Calculated properties

When randomly placed Mg atoms on Rh sites in cubic metallic rhodium (Rh) in Fm-3m (concentration of 12.0 per 100 host sites) is calculated with DFT (PBEsol), the typical Mg–Mg nearest-neighbor distance is 2.80 Å, the typical separation of Mg from its nearest Rh neighbour is 2.66 Å and the typical Rh–Rh nearest-neighbor distance is 2.64 Å.